Formula & Symmetry & Case & Method & Remark & Result \\
\hline
Ta$_{4}$RuAu & P4/mmm, tetragonal & - & LDA & - & near-Fermi-level density of states (DOS, window half-width ≈ 0.2 eV) 1.018 states/eV per atom \\
Zr$_{2}$GeBiTe$_{2}$ & P-4m2, tetragonal & - & r²SCAN+D3(BJ) & - & near-Fermi-level density of states (DOS, window half-width ≈ 0.2 eV) 0.318 states/eV per atom \\
Ta$_{7}$Nb & Pmmm, orthorhombic & - & r2SCAN & - & near-Fermi-level density of states (DOS, window half-width ≈ 0.2 eV) 1.296 states/eV per atom \\
WFe3Si2 & P4/mmm & at 12 GPa & PBEsol & - & near-Fermi-level density of states (DOS, window half-width ≈ 0.2 eV) 0.515 states/eV per atom \\
rock-salt mercury(II) selenide & - & - & vdW-DF3-opt1 & - & near-Fermi-level density of states (DOS, window half-width ≈ 0.2 eV) 0.536 states/eV per atom; mean Fermi speed 6.757 10⁵ m/s; total energy with respect to the P63/mmc structure -48.85 meV per atom \\
MoTiSe$_{4}$ & C2/m, monoclinic & - & SCAN+rVV10 & - & near-Fermi-level density of states (DOS, window half-width ≈ 0.2 eV) 0.575 states/eV per atom \\
CrB-type zirconium monosilicide & - & uniaxially strained by -3% along [001], zero transverse strain & OFR2 & - & near-Fermi-level density of states (DOS, window half-width ≈ 0.2 eV) 0.259 states/eV per atom; mean Fermi speed 5.154 10⁵ m/s \\
Co$_{4}$Ge & C2/c, monoclinic & nonmagnetic calculation & PBEsol & - & near-Fermi-level density of states (DOS, window half-width ≈ 0.2 eV) 2.266 states/eV per atom; relative energy (reference: run with ferromagnetic initial moments) 116.4 meV per Co atom \\
tetragonal Fe2PtNiN & P4/mmm & at 10 GPa & HSE06 & doubtful: the cells may be in different spin or electronic states, so their differences needn't come from the stated change & near-Fermi-level density of states (DOS, window half-width ≈ 0.2 eV) 0.245 states/eV per atom; spin polarization around the Fermi energy -41.52 %; G$_{Hill}$ 105.9 GPa; E$_{VRH}$ 275.1 GPa; single-crystal elastic constant C11 392.4 GPa; single-crystal elastic constant C12 137.8 GPa \\
Ti$_{2}$RuNi$_{2}$Ga$_{5}$ & P4/mmm, tetragonal & - & PBEsol & - & near-Fermi-level density of states (DOS, window half-width ≈ 0.2 eV) 0.543 states/eV per atom; G$_{Hill}$ 69.34 GPa; E$_{VRH}$ 180.7 GPa; single-crystal elastic constant C11 216.2 GPa; single-crystal elastic constant C12 112.2 GPa; single-crystal elastic constant C13 128.6 GPa \\
Ti$_{4}$RuAu & P4/mmm, tetragonal & uniaxial strain ε = +1.2% along [001] & PBEsol & - & near-Fermi-level density of states (DOS, window half-width ≈ 0.2 eV) 0.605 states/eV per atom; uniaxial tensile stress (negative in compression) 1.359 GPa \\
Sc$_{3}$Cu$_{2}$Zn & P4/mmm, tetragonal & - & WC & - & near-Fermi-level density of states (DOS, window half-width ≈ 0.2 eV) 0.732 states/eV per atom \\